Calculated properties

Within PBE, triclinic ZrHf3SiCN2 in P1, #1 (2/2 superlattice) is found to have an E_f of -1.22 eV/atom.